{"compound": "LuIr3B2", "space_group": "P6/mmm", "method": "DFT-HSE06", "remark": "not checked against measurements; the lattice has imaginary phonons at 295 K in one or more functionals", "Fermi surface area summed over both spins [Å⁻²]": 16.2, "mean Fermi velocity [×10⁵ m/s]": 6.80, "density of states at the Fermi level [states/(eV atom)]": 0.210}
{"compound": "2×1-reconstructed (100) face of silicon with one hydrogen atom chemisorbed on every dimer atom", "system": "band of the antisymmetric C-H stretch of CH2 bonded to C and Si (mixed with the antisymmetric C-H stretch of CH2 bonded to two C; one mode per cell) at the reacting site after the step Si-H* + Si(nPr)Cl3 → Si-Si(nPr)Cl2* + HCl, 1.2 nm² cell", "method": "rev-vdW-DF2", "remark": "not checked against measurements; the product may have lower forms", "infrared intensity (per cell, field normal to the surface) [km/mol]": 2.1}
{"compound": "β-Si3N4(0001) terminated with 6.0 NH2 and 6.0 NH groups per nm²", "system": "reaction N-H* + B2H6 → N-B2H5* + H2 (first ligand exchange), 1.50 nm² cell", "method": "HSE06-D3(BJ)//r2SCAN+rVV10", "remark": "r2SCAN+rVV10 missed its lab check on barriers; a higher saddle may lie on the way; other bonds change too; the saddle covers only a later part of the step", "activation barrier (from the start of the path) [eV]": 1.73, "transition-state energy (relative to the separated reactants) [eV]": 0.85, "reverse barrier (from the adsorbed products) [eV]": 1.64}
{"compound": "amorphous Ta2O5 with 4.7 OH per 100 Å² of surface", "system": "reaction O-H* + Ru(EtCp)2 → O-Ru(EtCp)* + EtCpH (Ru(EtCp)2 = bis(ethylcyclopentadienyl)ruthenium) at a full inhibitor layer of butanethiol (bound by BuSH + OH* → C4H9S* + H2O; 3.1 per nm²), 1.27 nm² cell, gas at 10 Pa", "method": "transition-state theory on ωB97M-V//r2SCAN+rVV10", "remark": "not checked against measurements; from a constrained structure, not a true saddle; one patch of a glass that a learned potential made; the slab has a lower form; with estimated vibrations", "Arrhenius activation energy of the reaction from the adsorbed state (250 °C) [eV]": 1.65, "log10 of the rate constant of the reaction from the adsorbed state in s⁻¹ (250 °C)": -3.8, "log10 of the reaction probability per collision (250 °C)": -13.9}
{"compound": "bond scission in a free MnBr(CO)2 molecule to form MnBr(CO) and CO", "method": "PBE0-D3(BJ)//ωB97X-D3(BJ)", "remark": "not checked against measurements", "bond dissociation energy at 0 K [eV]": 0.75}
{"compound": "vacancy of Se beside a vacancy of Se across the layer in free-standing monolayer SnSe (puckered)", "method": "DFT-HSE06", "remark": "such values missed their lab check", "transition level above valence band (0/-1) [eV]": 1.13, "transition level below conduction band (0/-1) [eV]": 0.47, "transition level relative to the vacuum level (0/-1) [eV]": -3.64}
{"compound": "alpha-Al2O3", "space_group": "R-3c", "system": "H_i-F_O, charge -2", "method": "DFT-r2SCAN", "remark": "such values missed their lab check, which had only other elements", "initial-state Al 2p binding-energy shift from the perfect crystal (one atom 1.2 Å from the defect's centre) [eV]": -1.50, "initial-state Al 2p binding-energy shift from the perfect crystal (one atom 1.9 Å from the defect's centre) [eV]": -0.74, "initial-state Al 2p binding-energy shift from the perfect crystal (one atom 2.2 Å from the defect's centre) [eV]": -1.27, "initial-state Al 2p binding-energy shift from the perfect crystal (one atom 2.5 Å from the defect's centre) [eV]": -1.38, "initial-state Al 2p binding-energy shift from the perfect crystal (one atom 2.9 Å from the defect's centre) [eV]": -0.45}
{"compound": "isolated neutral O–Si atom pair", "system": "lowest electronic state found, relative to the separate atoms", "method": "scalar-relativistic Hartree-Fock", "remark": "not checked against measurements", "interaction energy (0.8 Å apart) [eV]": 72.33, "interaction energy (0.9 Å apart) [eV]": 38.95, "interaction energy (1 Å apart) [eV]": 18.40, "interaction energy (1.1 Å apart) [eV]": 6.553, "interaction energy (1.2 Å apart) [eV]": 0.043, "interaction energy (1.3 Å apart) [eV]": -3.244}
{"compound": "bare Mo(110)", "system": "S atom (bonded to 4 Mo of the surface) of reacted SOCl2 (split into S (on Mo), O (on Mo) and 2 × Cl (on Mo)), coverage 0.89 per nm²", "method": "RPBE ΔSCF on r2SCAN+rVV10 geometries", "remark": "not checked against measurements; other products may be lower", "core-level S 2p3/2 binding-energy shift (relative to S bonded to O and 2 Cl in gaseous SOCl2, after adding the adsorbate-free surface's work function) [eV]": -7.94}
{"compound": "HF adsorbed on fluorinated bixbyite In2O3(111) with 3.4 bridging F per nm²", "system": "coverage 0.56 per nm², intact", "method": "RPA+rSE@PBEsol//r2SCAN+rVV10", "remark": "not checked against measurements; partly dissociated, with a bond stretched by over 18%; at best metastable, as a reacted form is lower in r2SCAN+rVV10; a bond of the surface opens", "adsorption energy (negative if bound) [eV]": -0.97}
{"compound": "the reaction H2* → 2 H* on Rh(211)", "method": "optB88-vdW//rev-vdW-DF2", "remark": "the same calculation in rev-vdW-DF2 missed its lab check; it probably has a faster way to split", "activation barrier from the adsorbed reactant [eV]": 0.03, "energy of the transition state relative to the gas-phase reactant [eV]": -0.50}
{"compound": "Hf–O bond rupture upon HF2⁻ attack on the Hf-silicate model compound HfF3-OSi(OH)3 in aqueous media", "system": "3 further explicit waters, etchant at 1 mol/L, a path on which the metal first binds the new group", "method": "ωB97M-V/SMD//B3LYP-D4", "remark": "this method missed its lab check; the metal has fewer neighbors than in many solids, so may react far more easily than its film; the metal may hold too few waters; ωB97M-V's barriers on metals are below measured ones; forms with a further bridge, which can be much lower, were left out", "gas-phase electronic part of the Gibbs energy barrier at 25 °C [kJ/mol]": 8.9, "continuum solvation part of the Gibbs energy barrier at 25 °C [kJ/mol]": 30.4, "zero-point part of the Gibbs energy barrier at 25 °C [kJ/mol]": 2.0, "thermal enthalpy part of the Gibbs energy barrier at 25 °C [kJ/mol]": -0.1, "entropic (-TΔS) part of the Gibbs energy barrier at 25 °C [kJ/mol]": -1.1}